DFT results

SiCHCH2* → CH2CH* + Si*, Al/Cu-terminated η2-CuAl(001), axes b < c < a was studied in RPBE//rev-vdW-DF2 (remark: not checked against measurements), where its reaction energy (each species adsorbed separately) equals -0.23 eV.
Within rev-vdW-DF2, SiCl3CH3(ads) → CH3(ads) + SiCl3(ads) on ScSi(010) (Sc/Si termination, cell axes c < a < b) (remark: not checked against measurements) is found to have a reaction energy (each species adsorbed separately) of -1.39 eV.
The reaction O-Al(NMe2)2* + H2O → O-Al(NMe2)(OH)* + HNMe2 (co-reactant's ligand exchange; following O-H* + Al(NMe2)3 → O-Al(NMe2)2* + HNMe2; the grafted Al is bonded to one O and one OH of the surface) on α-cristobalite SiO2(101) with 4.9 single silanols per nm² (1.63 nm² cell) was studied in rev-vdW-DF2//r2SCAN+rVV10 (remark: not checked against measurements; other bonds change too), where its reaction energy (from the separated reactants to the separated products) equals -2.15 eV.
Within RPBE//rev-vdW-DF2, the HCHO* → HCO* + H* step on the (0001) facet of Ru precovered with 1.3 DMBD per nm² (1.59 nm² cell, dmbd: 2,3-dimethylbutadiene) (remark: not checked against measurements; an adsorbed state may be short-lived) is found to have a reaction energy (each species adsorbed separately) of -0.37 eV.
the AlH2(CH3)* → AlH(CH3)* + H* step on a θ-CuAl2(101) slab with mixed Al/Cu termination was studied in RPBE//rev-vdW-DF2 (remark: this method puts whole depositions too far uphill), where its reaction energy (each species adsorbed separately) equals -0.14 eV.
The reaction O-H* + TiCl4 → O-TiCl3* + HCl (first ligand exchange) on hydroxylated hexagonal La2O3(0001) at a coverage of 10.0 OH per nm² (in-plane supercell area 1.20 nm²) was studied in rev-vdW-DF2//r2SCAN+rVV10 (remark: not checked against measurements), where its reaction energy (from the separated reactants to the separated products) equals -1.35 eV, its reaction energy (from the separated reactants to the separated products, at the best site found) equals -2.06 eV, its reaction energy (from the separated reactants to the adsorbed products, before desorption) equals -1.47 eV and its desorption energy of the gaseous product equals 0.13 eV.
Within HSE06-D3(BJ)//r2SCAN+rVV10, the etch step (*Ge)SiCl3 → *GeCl + SiCl2(g) (SiCl2 leaving) on (111) surface of germanium with every outermost atom terminated by a single hydrogen atom (A_cell = 1.25 nm²) (remark: r2SCAN+rVV10 missed its lab check on desorption) is found to have a reaction energy (to the separated products) of 2.45 eV.
the surface reaction CCH2CCHCHCC_ads → CCHCHCC_ads + CH2C_ads over Ir(100) was studied in r2SCAN+rVV10//rev-vdW-DF2 (remark: not checked against measurements), where its reaction energy (each species adsorbed separately) equals 0.21 eV.
Within RPBE//rev-vdW-DF2, the decomposition of chemisorbed or physisorbed CHCCHC to surface-bound CCHCC and H on Al/Ru-terminated RuAl(110) (remark: not checked against measurements) is found to have a reaction energy (each species adsorbed separately) of 0.08 eV.
dissociation of adsorbed SiF into adsorbed F and Si on Si-terminated HfSi(210), lattice axes ordered b < c < a was studied in optB88-vdW//rev-vdW-DF2 (remark: not checked against measurements), where its reaction energy (each species adsorbed separately) equals -0.58 eV.
The reaction Si-CH3 + CH3OH → Si-OCH3 + CH4 of one molecule with one Si-CH3 bond in carbon-doped oxide (SiCOH) with one CH3 for every three Si (amorphous Si30C10O55H30 model) (typical single bond (1.83 Å), attacked Si coordinated by O (1.61, 1.63, 1.65 Å) and C (1.83 Å), leaving C with 3 H and 1 Si neighbours at 110°, 111° and 112° to the bond) was studied in rev-vdW-DF2 on r2SCAN+rVV10 geometries (remark: the same calculation in r2SCAN+rVV10 missed its lab check on reaction energies; the glass is a bond-switching model), where its reaction energy (from the free gas and the empty glass, with the by-product removed to the gas, negative if favourable) equals -1.14 eV.
The reaction Si-O + HBr → Si-Br + H-O of one molecule with one Si-O bond in La2Si2O7 in the amorphous state (single site chosen for a low-energy product: bond length 1.7 Å, Si under attack with 4 O neighbors, departing O with 2 Si neighbors and a bond angle of 140°) was studied in PBE0-D3(BJ) on r2SCAN+rVV10 geometries (remark: the same calculation in r2SCAN+rVV10 missed its lab check on reaction energies; a learned potential made the glass; other bonds change too; the search is unsure in glasses with a metal; the molecule splits at another bond first), where its reaction energy (from the free gas and the empty glass, negative if favourable) equals -0.61 eV.